Relaxed structures from a DFT study of SiHCl3 adsorbed on Si-terminated ZrSi2(021) (axes c < a < b)

They can include metastable forms and reference structures, such as a clean host or a free molecule. Learned potentials proposed many of the starting structures, and made any amorphous part.

A slab (Cl3HSi37Zr18), relaxed in rev-vdW-DF2 with the first 30 atoms held:
59
Lattice="9.9472 0 0 -3.7619 9.2084 0 0 0 27.5" pbc="T T F"
Si 2.498 0.55 6
Si 4.559 3.619 6
Si 6.621 6.689 6
Si 7.399 1.712 6.352
Si -0.487 4.781 6.352
Si 1.575 7.851 6.352
Zr 9.669 0.187 7.045
Zr 1.783 3.256 7.045
Zr 3.845 6.326 7.045
Zr 4.782 1.242 7.301
Zr 6.844 4.311 7.301
Zr -1.041 7.381 7.301
Si -0.833 2.787 7.993
Si 1.229 5.856 7.993
Si 3.291 8.926 7.993
Si 2.007 0.879 8.345
Si 4.068 3.949 8.345
Si 6.13 7.018 8.345
Si 5.917 2.707 9.291
Si -1.969 5.777 9.291
Si 0.093 8.846 9.291
Si 8.756 0.8 9.642
Si 0.871 3.869 9.642
Si 2.932 6.939 9.642
Zr 3.141 2.345 10.335
Zr 5.202 5.414 10.335
Zr -2.683 8.484 10.335
Zr 6.14 0.33 10.591
Zr 8.202 3.4 10.591
Zr 0.316 6.469 10.591
Si 0.516 1.883 11.279
Si 2.575 4.949 11.278
Si 4.636 8.022 11.286
Si 5.395 3.053 11.664
Si -2.489 6.126 11.659
Si -0.425 9.198 11.664
Si 7.227 1.824 12.595
Si -0.663 4.899 12.592
Si 1.407 7.967 12.595
Si 2.263 2.935 13.007
Si 4.313 6.006 13.002
Si -3.567 9.083 13.001
Zr 6.62 4.466 13.633
Zr -1.27 7.53 13.633
Zr 4.566 1.387 13.651
Zr -0.393 2.496 13.868
Zr 1.664 5.559 13.868
Zr 3.729 8.631 13.909
Si 1.813 1.009 14.531
Si 3.875 4.079 14.533
Si 5.97 7.126 14.479
Si 7.021 1.995 14.928
Si -0.863 5.034 14.93
Si 1.17 8.093 14.928
H 3.764 8.587 16.182
Si 4.151 8.357 17.601
Cl 4.145 6.36 17.994
Cl 5.984 9.167 17.955
Cl 6.488 0.099 18.714

A slab (Cl3HSi37Zr18), relaxed in rev-vdW-DF2 with the first 30 atoms held:
59
Lattice="9.9472 0 0 -3.7619 9.2084 0 0 0 27.5" pbc="T T F"
Si 2.498 0.55 6
Si 4.559 3.619 6
Si 6.621 6.689 6
Si 7.399 1.712 6.352
Si -0.487 4.781 6.352
Si 1.575 7.851 6.352
Zr 9.669 0.187 7.045
Zr 1.783 3.256 7.045
Zr 3.845 6.326 7.045
Zr 4.782 1.242 7.301
Zr 6.844 4.311 7.301
Zr -1.041 7.381 7.301
Si -0.833 2.787 7.993
Si 1.229 5.856 7.993
Si 3.291 8.926 7.993
Si 2.007 0.879 8.345
Si 4.068 3.949 8.345
Si 6.13 7.018 8.345
Si 5.917 2.707 9.291
Si -1.969 5.777 9.291
Si 0.093 8.846 9.291
Si 8.756 0.8 9.642
Si 0.871 3.869 9.642
Si 2.932 6.939 9.642
Zr 3.141 2.345 10.335
Zr 5.202 5.414 10.335
Zr -2.683 8.484 10.335
Zr 6.14 0.33 10.591
Zr 8.202 3.4 10.591
Zr 0.316 6.469 10.591
Si 0.514 1.882 11.277
Si 2.576 4.951 11.276
Si 4.638 8.021 11.277
Si 5.392 3.06 11.669
Si -2.494 6.128 11.668
Si -0.431 9.2 11.668
Si 7.222 1.83 12.592
Si -0.665 4.901 12.595
Si 1.397 7.971 12.595
Si 2.257 2.934 13.001
Si 4.323 6.009 13.001
Si -3.566 9.077 12.995
Zr -1.266 7.532 13.645
Zr 4.562 1.392 13.651
Zr 6.622 4.458 13.651
Zr -0.394 2.493 13.871
Zr 1.668 5.561 13.861
Zr 3.729 8.63 13.871
Si 1.807 1 14.526
Si 3.873 4.08 14.509
Si 5.943 7.158 14.526
Si 7.032 1.958 14.93
Si -0.854 5.032 14.935
Si 1.204 8.096 14.935
Cl 4.311 1.771 17.73
Cl 6.171 4.551 17.727
H 3.267 4.482 17.753
Si 4.393 3.73 18.338
Cl 4.299 3.794 20.378

A slab (Cl3HSi37Zr18), relaxed in rev-vdW-DF2 with the first 30 atoms held:
59
Lattice="9.9472 0 0 -3.7619 9.2084 0 0 0 27.5" pbc="T T F"
Si 2.498 0.55 6
Si 4.559 3.619 6
Si 6.621 6.689 6
Si 7.399 1.712 6.352
Si -0.487 4.781 6.352
Si 1.575 7.851 6.352
Zr 9.669 0.187 7.045
Zr 1.783 3.256 7.045
Zr 3.845 6.326 7.045
Zr 4.782 1.242 7.301
Zr 6.844 4.311 7.301
Zr -1.041 7.381 7.301
Si -0.833 2.787 7.993
Si 1.229 5.856 7.993
Si 3.291 8.926 7.993
Si 2.007 0.879 8.345
Si 4.068 3.949 8.345
Si 6.13 7.018 8.345
Si 5.917 2.707 9.291
Si -1.969 5.777 9.291
Si 0.093 8.846 9.291
Si 8.756 0.8 9.642
Si 0.871 3.869 9.642
Si 2.932 6.939 9.642
Zr 3.141 2.345 10.335
Zr 5.202 5.414 10.335
Zr -2.683 8.484 10.335
Zr 6.14 0.33 10.591
Zr 8.202 3.4 10.591
Zr 0.316 6.469 10.591
Si 0.514 1.879 11.279
Si 2.574 4.952 11.286
Si 4.64 8.022 11.279
Si 5.396 3.057 11.659
Si -2.486 6.129 11.664
Si -0.429 9.192 11.664
Si 7.223 1.83 12.592
Si -0.655 4.897 12.595
Si 1.404 7.963 12.595
Si 2.251 2.937 13.002
Si 4.318 6.014 13.001
Si -3.561 9.074 13.007
Zr 4.558 1.397 13.633
Zr 6.616 4.461 13.633
Zr -1.258 7.526 13.652
Zr -0.397 2.489 13.868
Zr 1.667 5.562 13.91
Zr 3.731 8.635 13.868
Si 1.813 1.009 14.532
Si 3.909 4.057 14.478
Si 5.937 7.148 14.532
Si 7.022 1.965 14.93
Si -0.892 5.023 14.928
Si 1.198 8.134 14.928
H 1.708 5.533 16.184
Si 2.096 5.273 17.598
Cl 2.09 3.269 17.956
Cl 3.929 6.078 17.966
Cl 0.671 6.2 18.729

A slab (Cl3HSi37Zr18), relaxed in rev-vdW-DF2 with the first 30 atoms held:
59
Lattice="9.9472 0 0 -3.7619 9.2084 0 0 0 27.5" pbc="T T F"
Si 2.498 0.55 6
Si 4.559 3.619 6
Si 6.621 6.689 6
Si 7.399 1.712 6.352
Si -0.487 4.781 6.352
Si 1.575 7.851 6.352
Zr 9.669 0.187 7.045
Zr 1.783 3.256 7.045
Zr 3.845 6.326 7.045
Zr 4.782 1.242 7.301
Zr 6.844 4.311 7.301
Zr -1.041 7.381 7.301
Si -0.833 2.787 7.993
Si 1.229 5.856 7.993
Si 3.291 8.926 7.993
Si 2.007 0.879 8.345
Si 4.068 3.949 8.345
Si 6.13 7.018 8.345
Si 5.917 2.707 9.291
Si -1.969 5.777 9.291
Si 0.093 8.846 9.291
Si 8.756 0.8 9.642
Si 0.871 3.869 9.642
Si 2.932 6.939 9.642
Zr 3.141 2.345 10.335
Zr 5.202 5.414 10.335
Zr -2.683 8.484 10.335
Zr 6.14 0.33 10.591
Zr 8.202 3.4 10.591
Zr 0.316 6.469 10.591
Si 0.515 1.881 11.278
Si 2.576 4.952 11.278
Si 4.638 8.021 11.278
Si 5.393 3.059 11.666
Si -2.493 6.129 11.666
Si -0.432 9.199 11.667
Si 7.221 1.832 12.597
Si -0.665 4.9 12.597
Si 1.397 7.97 12.595
Si 2.261 2.944 12.998
Si 4.319 6.007 12.998
Si -3.571 9.071 12.998
Zr 4.559 1.392 13.644
Zr 6.62 4.462 13.646
Zr -1.264 7.532 13.645
Zr -0.392 2.49 13.867
Zr 1.667 5.562 13.87
Zr 3.728 8.631 13.87
Si 1.817 1.007 14.494
Si 3.878 4.087 14.528
Si 5.93 7.141 14.528
Si 7.028 1.962 14.936
Si -0.858 5.03 14.936
Si 1.202 8.102 14.933
Cl 3.793 1.665 17.822
Cl -1.765 8.049 17.794
Cl 0.459 1.797 18.149
Si 2.143 0.723 18.587
H 2.283 0.619 20.052

A slab (Cl3HSi37Zr18), relaxed in rev-vdW-DF2 with the first 30 atoms held:
59
Lattice="9.9472 0 0 -3.7619 9.2084 0 0 0 27.5" pbc="T T F"
Si 2.498 0.55 6
Si 4.559 3.619 6
Si 6.621 6.689 6
Si 7.399 1.712 6.352
Si -0.487 4.781 6.352
Si 1.575 7.851 6.352
Zr 9.669 0.187 7.045
Zr 1.783 3.256 7.045
Zr 3.845 6.326 7.045
Zr 4.782 1.242 7.301
Zr 6.844 4.311 7.301
Zr -1.041 7.381 7.301
Si -0.833 2.787 7.993
Si 1.229 5.856 7.993
Si 3.291 8.926 7.993
Si 2.007 0.879 8.345
Si 4.068 3.949 8.345
Si 6.13 7.018 8.345
Si 5.917 2.707 9.291
Si -1.969 5.777 9.291
Si 0.093 8.846 9.291
Si 8.756 0.8 9.642
Si 0.871 3.869 9.642
Si 2.932 6.939 9.642
Zr 3.141 2.345 10.335
Zr 5.202 5.414 10.335
Zr -2.683 8.484 10.335
Zr 6.14 0.33 10.591
Zr 8.202 3.4 10.591
Zr 0.316 6.469 10.591
Si 0.512 1.883 11.286
Si 2.578 4.953 11.279
Si 4.637 8.018 11.279
Si 5.399 3.06 11.664
Si -2.491 6.123 11.664
Si -0.428 9.196 11.659
Si 7.23 1.828 12.595
Si -0.658 4.893 12.595
Si 1.399 7.969 12.592
Si 2.256 2.945 13.002
Si 4.324 6.004 13.007
Si -3.573 9.076 13.001
Zr 4.554 1.391 13.633
Zr -1.266 7.536 13.633
Zr 6.628 4.457 13.651
Zr -0.395 2.493 13.909
Zr 1.669 5.566 13.868
Zr 3.726 8.628 13.868
Si 1.846 0.987 14.479
Si 3.875 4.079 14.532
Si 5.937 7.149 14.532
Si 6.993 1.954 14.928
Si -0.864 5.066 14.928
Si 1.199 8.104 14.93
H -0.353 2.468 16.178
Si 0.025 2.218 17.597
Cl -0.015 0.218 17.972
Cl 1.869 2.997 17.964
Cl 8.557 3.181 18.711
